Simulation summary

r2SCAN run on HfTiCSi in No. 160, +4.5% equibiaxial strain in (0001), other strain components zero finished: density of states within about 0.2 eV of the Fermi energy = 0.480 states/eV per atom, Fermi-surface average of vF = 4.530 10⁵ m/s, mean biaxial stress (tension positive) = 13.52 GPa
r2SCAN run on Hf3Mo3Sn2 in No. 155, +2.4% equibiaxial strain in (11-20), other strain components zero finished: density of states within about 0.2 eV of the Fermi energy = 0.942 states/eV per atom, E(ε) − E(0) = 22.25 meV atom⁻¹, mean biaxial stress (tension positive) = 7.612 GPa
PBE run on RuAg in No. 187, with the lattice vectors of CoAg (remark: doubtful) finished: density of states within about 0.2 eV of the Fermi energy = 1.339 states/eV per atom, largest atomic spin magnetic moment = 0.000 μB, DOS spin polarization near EF = 7.28 %
r2SCAN run on WMoPt2 in No. 6, ε_[001] = +3%, uniaxial finished: density of states within about 0.2 eV of the Fermi energy = 0.728 states/eV per atom, E(ε) − E(0) = 11.99 meV atom⁻¹, applied uniaxial stress (σ > 0 for tension) = 7.662 GPa
PW91 run on Nb2Ta3Ru3 in No. 166, under 3 GPa pressure finished: density of states within about 0.2 eV of the Fermi energy = 0.974 states/eV per atom
r2SCAN run on LaPd3B in No. 221 finished: density of states within about 0.2 eV of the Fermi energy = 0.809 states/eV per atom
LDA run on HfTa2C2Si in No. 156, applied [0001]–[1-100] shear of +4.5% finished: density of states within about 0.2 eV of the Fermi energy = 0.419 states/eV per atom
rVV10 run on AuGa3 in No. 194 (remark: doubtful) finished: density of states within about 0.2 eV of the Fermi energy = 0.335 states/eV per atom
r2SCAN+rVV10 run on WMoO2S2 in No. 187, biaxial ε∥ = +2%, (0001) plane finished: density of states within about 0.2 eV of the Fermi energy = 0.136 states/eV per atom
PBE run on Ti2GeSi3 in No. 5, applied [100]–[010] shear of +0.75% finished: density of states within about 0.2 eV of the Fermi energy = 0.377 states/eV per atom, E(ε) − E(0) = 0.275 meV atom⁻¹, shear stress τ = 0.798 GPa
PBE run on La6CdInC2 in No. 123 finished: density of states within about 0.2 eV of the Fermi energy = 0.922 states/eV per atom
PBE run on rock-salt titanium monocarbide in No. 225, under 3 GPa pressure finished: density of states within about 0.2 eV of the Fermi energy = 0.148 states/eV per atom
PBEsol run on WSiC2 in No. 156 finished: density of states within about 0.2 eV of the Fermi energy = 0.335 states/eV per atom
r2SCAN run on HfZrN2 in No. 187 finished: density of states within about 0.2 eV of the Fermi energy = 0.247 states/eV per atom
PBEsol run on ZrTiSi2 in No. 59 finished: density of states within about 0.2 eV of the Fermi energy = 0.406 states/eV per atom
LAK run on La2GeMoN4 in No. 187 (remark: doubtful) finished: density of states within about 0.2 eV of the Fermi energy = 0.145 states/eV per atom
LDA run on YVS6, ultrathin sheet, isotropic in-plane strain of +1.2% (remark: doubtful: the average over energy may be far from the value at the Fermi level itself, and can even change the other way) finished: density of states within about 0.2 eV of the Fermi energy = 0.330 states/eV per atom
PBEsol run on NbW4 in Fmmm, -3% uniaxial strain along [010] finished: density of states within about 0.2 eV of the Fermi energy = 0.416 states/eV per atom, E(ε) − E(0) = 16.41 meV atom⁻¹, applied uniaxial stress (σ > 0 for tension) = -10.63 GPa
PW91 run on fluorite-type CoSi2 in Fm-3m, +2% biaxial strain in the (001) plane finished: density of states within about 0.2 eV of the Fermi energy = 0.366 states/eV per atom, Fermi-surface average of vF = 7.078 10⁵ m/s, E(ε) − E(0) = 6.901 meV atom⁻¹, mean biaxial stress (tension positive) = 4.136 GPa
LDA run on Sr2TiRuO6 in No. 87, biaxial ε∥ = +0.8%, (001) plane finished: density of states within about 0.2 eV of the Fermi energy = 0.390 states/eV per atom, DOS spin polarization near EF = -25.76 %, largest atomic spin magnetic moment = 1.126 μB
PBE run on V2TaCrC4 in No. 12 finished: density of states within about 0.2 eV of the Fermi energy = 0.461 states/eV per atom, DOS spin polarization near EF = -3.91 %, largest atomic spin magnetic moment = 1.384 μB
PBEsol run on Hf2Mo3C5 in No. 166, biaxial ε∥ = +1%, (0001) plane finished: density of states within about 0.2 eV of the Fermi energy = 0.481 states/eV per atom, E(ε) − E(0) = 3.913 meV atom⁻¹, mean biaxial stress (tension positive) = 5.335 GPa
TPSS run on AuCuNiSn in F-43m finished: density of states within about 0.2 eV of the Fermi energy = 0.451 states/eV per atom, Fermi-surface average of vF = 7.318 10⁵ m/s
r2SCAN run on bcc hafnium finished: density of states within about 0.2 eV of the Fermi energy = 1.857 states/eV per atom, Fermi-surface average of vF = 3.915 10⁵ m/s